Simulation summary

According to PBEsol, orthorhombic SrPb in #63 (r2SCAN structure, axes c < a < b) has a ρλ along the a axis at constant λ of 32.7 ×10⁻¹⁶ Ω m², a resistivity–mean free path product for transport along b, constant-λ approximation of 53.4 ×10⁻¹⁶ Ω m², a ρ₀λ product along c (constant mean free path approximation) of 23.6 ×10⁻¹⁶ Ω m² and a ρλ (constant λ, from direction-averaged σ) of 32.7 ×10⁻¹⁶ Ω m².
At the r2SCAN level, Lu4NiGa12 in Im-3m (r2SCAN structure) shows a product of bulk resistivity and electron mean free path, ρ₀λ, for constant mean free path of 31.6 ×10⁻¹⁶ Ω m².
According to PBEsol, PdP3 in Im-3 (r2SCAN structure) has a product of bulk resistivity and electron mean free path, ρ₀λ, for constant mean free path of 23.7 ×10⁻¹⁶ Ω m².
According to r²SCAN + SOC, orthorhombic Ru3Al2B2 in #65 (r2SCAN structure, axes c < a < b) has a ρλ along the a axis at constant λ of 13.5 ×10⁻¹⁶ Ω m², a resistivity–mean free path product for transport along b, constant-λ approximation of 22.2 ×10⁻¹⁶ Ω m², a ρ₀λ product along c (constant mean free path approximation) of 11.9 ×10⁻¹⁶ Ω m² and a ρλ (constant λ, from direction-averaged σ) of 14.8 ×10⁻¹⁶ Ω m².
At the TASK level, cubic MgIn3 in #221 (remark: not checked against measurements) shows a product of bulk resistivity and electron mean free path, ρ₀λ, for constant mean free path of 10.3 ×10⁻¹⁶ Ω m².
At the r2SCAN level, HgCd2 in I4/mmm (r2SCAN structure) shows a ρλ along the a axis at constant λ of 11.0 ×10⁻¹⁶ Ω m², a ρ₀λ product along c (constant mean free path approximation) of 10.7 ×10⁻¹⁶ Ω m² and a ρλ (constant λ, from direction-averaged σ) of 10.9 ×10⁻¹⁶ Ω m².
According to PBEsol, cubic Ru2NbAl in #225 (remark: not checked against measurements; it has a gap in HSE06, so may be no metal) has a product of bulk resistivity and electron mean free path, ρ₀λ, for constant mean free path of 86.7 ×10⁻¹⁶ Ω m².
According to r²SCAN + SOC, orthorhombic Ta5B6 in #65 (r2SCAN structure, axes a < c < b) has a ρλ along the a axis at constant λ of 12.5 ×10⁻¹⁶ Ω m², a resistivity–mean free path product for transport along b, constant-λ approximation of 13.5 ×10⁻¹⁶ Ω m², a ρ₀λ product along c (constant mean free path approximation) of 14.5 ×10⁻¹⁶ Ω m² and a ρλ (constant λ, from direction-averaged σ) of 13.5 ×10⁻¹⁶ Ω m².
At the r2SCAN level, hexagonal BaCuBi in #194 (r2SCAN structure) (remark: without dispersion, so weakly bound layers or chains may lie too far apart; its Fermi surface is small, so slight doping could change this greatly; it has a gap, or nearly one, in some functional, so may be no metal) shows a ρλ along the a axis at constant λ of 844 ×10⁻¹⁶ Ω m², a ρ₀λ product along c (constant mean free path approximation) of 1990 ×10⁻¹⁶ Ω m² and a ρλ (constant λ, from direction-averaged σ) of 1040 ×10⁻¹⁶ Ω m².
At the r²SCAN + SOC level, LuCoGa5 in P4/mmm (r2SCAN structure) shows a ρλ along the a axis at constant λ of 14.1 ×10⁻¹⁶ Ω m², a ρ₀λ product along c (constant mean free path approximation) of 26.2 ×10⁻¹⁶ Ω m² and a ρλ (constant λ, from direction-averaged σ) of 16.6 ×10⁻¹⁶ Ω m².
According to HSE06, CaBe2Ge2-type YIr2Si2 (r2SCAN structure) has a ρλ along the a axis at constant λ of 12.1 ×10⁻¹⁶ Ω m², a ρ₀λ product along c (constant mean free path approximation) of 50.0 ×10⁻¹⁶ Ω m² and a ρλ (constant λ, from direction-averaged σ) of 16.2 ×10⁻¹⁶ Ω m².
According to r²SCAN + SOC, CaF2-type PtGa2 (r2SCAN structure) has a product of bulk resistivity and electron mean free path, ρ₀λ, for constant mean free path of 8.45 ×10⁻¹⁶ Ω m².
According to LAK, cubic BaHg in #221 (r2SCAN structure) has a product of bulk resistivity and electron mean free path, ρ₀λ, for constant mean free path of 14.3 ×10⁻¹⁶ Ω m².
At the r2SCAN level, MgAg2Cd in Fm-3m (r2SCAN structure) shows a product of bulk resistivity and electron mean free path, ρ₀λ, for constant mean free path of 9.37 ×10⁻¹⁶ Ω m².
According to r²SCAN + SOC, cubic ScCu4Sn in #216 (r2SCAN structure) (remark: the lattice has imaginary phonons at 295 K in one or more functionals) has a product of bulk resistivity and electron mean free path, ρ₀λ, for constant mean free path of 12.5 ×10⁻¹⁶ Ω m².
According to HSE06, rhombohedral GeP3 in #166 (r2SCAN structure) has a ρλ along the a axis at constant λ of 26.7 ×10⁻¹⁶ Ω m², a ρ₀λ product along c (constant mean free path approximation) of 16.6 ×10⁻¹⁶ Ω m² and a ρλ (constant λ, from direction-averaged σ) of 22.2 ×10⁻¹⁶ Ω m².
According to HSE06, tetragonal YCu2Sn2 in #129 (r2SCAN structure) has a ρλ along the a axis at constant λ of 14.5 ×10⁻¹⁶ Ω m², a ρ₀λ product along c (constant mean free path approximation) of 22.3 ×10⁻¹⁶ Ω m² and a ρλ (constant λ, from direction-averaged σ) of 16.4 ×10⁻¹⁶ Ω m².
According to r²SCAN + SOC, Os3Sn7 in Im-3m (r2SCAN structure) has a product of bulk resistivity and electron mean free path, ρ₀λ, for constant mean free path of 36.8 ×10⁻¹⁶ Ω m².
At the HSE06 level, cubic Li2RhAl in #216 (remark: not checked against measurements) shows a product of bulk resistivity and electron mean free path, ρ₀λ, for constant mean free path of 9.48 ×10⁻¹⁶ Ω m².
At the TASK level, orthorhombic NbIr in #51 (remark: not checked against measurements; the lattice has imaginary phonons at 295 K in one or more functionals) shows a ρλ along the a axis at constant λ of 11.0 ×10⁻¹⁶ Ω m², a resistivity–mean free path product for transport along b, constant-λ approximation of 6.59 ×10⁻¹⁶ Ω m², a ρ₀λ product along c (constant mean free path approximation) of 8.38 ×10⁻¹⁶ Ω m² and a ρλ averaged over directions at constant λ of 8.28 ×10⁻¹⁶ Ω m².
According to PBEsol, hexagonal Nb3AsTe3 in #176 (r2SCAN structure) has a ρλ along the a axis at constant λ of 71.4 ×10⁻¹⁶ Ω m², a ρ₀λ product along c (constant mean free path approximation) of 29.1 ×10⁻¹⁶ Ω m² and a ρλ (constant λ, from direction-averaged σ) of 48.1 ×10⁻¹⁶ Ω m².
At the PBEsol level, orthorhombic K3Hg11 in #71 (r2SCAN structure, axes a < b < c) shows a ρλ along the a axis at constant λ of 25.1 ×10⁻¹⁶ Ω m², a resistivity–mean free path product for transport along b, constant-λ approximation of 31.5 ×10⁻¹⁶ Ω m², a ρ₀λ product along c (constant mean free path approximation) of 29.3 ×10⁻¹⁶ Ω m² and a ρλ (constant λ, from direction-averaged σ) of 28.4 ×10⁻¹⁶ Ω m².
According to HSE06, hexagonal HfMo2 in #194 (r2SCAN structure) has a ρλ along the a axis at constant λ of 15.7 ×10⁻¹⁶ Ω m², a ρ₀λ product along c (constant mean free path approximation) of 18.1 ×10⁻¹⁶ Ω m² and a ρλ (constant λ, from direction-averaged σ) of 16.5 ×10⁻¹⁶ Ω m².
According to r²SCAN + SOC, tetragonal BaPd2As2 in #139 (r2SCAN structure) has a ρλ along the a axis at constant λ of 15.5 ×10⁻¹⁶ Ω m², a ρ₀λ product along c (constant mean free path approximation) of 51.9 ×10⁻¹⁶ Ω m² and a ρλ (constant λ, from direction-averaged σ) of 20.3 ×10⁻¹⁶ Ω m².
At the HSE06 level, hexagonal SnTaS2 in #194 (r2SCAN structure) shows a ρλ along the a axis at constant λ of 19.9 ×10⁻¹⁶ Ω m², a ρ₀λ product along c (constant mean free path approximation) of 68.6 ×10⁻¹⁶ Ω m² and a ρλ (constant λ, from direction-averaged σ) of 26.0 ×10⁻¹⁶ Ω m².
According to HSE06, hexagonal LiPt in #187 (remark: not checked against measurements) has a ρλ along the a axis at constant λ of 7.13 ×10⁻¹⁶ Ω m², a ρ₀λ product along c (constant mean free path approximation) of 32.1 ×10⁻¹⁶ Ω m² and a ρλ averaged over directions at constant λ of 9.62 ×10⁻¹⁶ Ω m².
At the r²SCAN + SOC level, Chevrel phase InMo6Se8 (r2SCAN structure) shows a ρλ along the a axis at constant λ of 47.0 ×10⁻¹⁶ Ω m², a ρ₀λ product along c (constant mean free path approximation) of 42.5 ×10⁻¹⁶ Ω m² and a ρλ (constant λ, from direction-averaged σ) of 45.4 ×10⁻¹⁶ Ω m².
At the PBEsol level, rhombohedral RbGa7 in #166 (r2SCAN structure) shows a ρλ along the a axis at constant λ of 31.9 ×10⁻¹⁶ Ω m², a ρ₀λ product along c (constant mean free path approximation) of 168 ×10⁻¹⁶ Ω m² and a ρλ (constant λ, from direction-averaged σ) of 43.7 ×10⁻¹⁶ Ω m².
According to LAK, hexagonal Ti2P in #189 (r2SCAN structure) has a ρλ along the a axis at constant λ of 20.4 ×10⁻¹⁶ Ω m², a ρ₀λ product along c (constant mean free path approximation) of 23.9 ×10⁻¹⁶ Ω m² and a ρλ (constant λ, from direction-averaged σ) of 21.5 ×10⁻¹⁶ Ω m².
At the PBEsol level, tetragonal CaCu4Al8 in #139 (r2SCAN structure) shows a ρλ along the a axis at constant λ of 17.6 ×10⁻¹⁶ Ω m², a ρ₀λ product along c (constant mean free path approximation) of 19.2 ×10⁻¹⁶ Ω m² and a ρλ (constant λ, from direction-averaged σ) of 18.1 ×10⁻¹⁶ Ω m².
According to r2SCAN, rhombohedral Ca3Pd2 in #148 (r2SCAN structure) has a ρλ along the a axis at constant λ of 34.9 ×10⁻¹⁶ Ω m², a ρ₀λ product along c (constant mean free path approximation) of 26.0 ×10⁻¹⁶ Ω m² and a ρλ (constant λ, from direction-averaged σ) of 31.4 ×10⁻¹⁶ Ω m².
At the PBEsol level, hexagonal HfOsP in #189 (r2SCAN structure) shows a ρλ along the a axis at constant λ of 31.6 ×10⁻¹⁶ Ω m², a ρ₀λ product along c (constant mean free path approximation) of 7.80 ×10⁻¹⁶ Ω m² and a ρλ (constant λ, from direction-averaged σ) of 15.7 ×10⁻¹⁶ Ω m².